r²SCAN+rVV10 run on Hg2TeSe (#160) finished: ρ = 7.92 g cm⁻³, E_hull (compound itself excluded from the hull) = 28 meV atom⁻¹, E_coh per atom = 1.85 eV/atom, N(EF) = 0.02 per eV per atom
HSE run on Cd15MnO16 (Im-3m) finished: ρ = 8.03 g cm⁻³, E_hull (compound itself excluded from the hull) = 14 meV atom⁻¹
r²SCAN run on BaLa2O2 (#139) finished: ρ = 4.37 g cm⁻³, E_hull (compound itself excluded from the hull) = 28 meV atom⁻¹, E_coh per atom = 5.54 eV/atom, N(EF) = 0.48 per eV per atom
r²SCAN+rVV10 run on Pb27RhTi2O33 (#1) finished: ρ = 9.17 g cm⁻³, E_hull (compound itself excluded from the hull) = 65 meV atom⁻¹, E_coh per atom = 4.48 eV/atom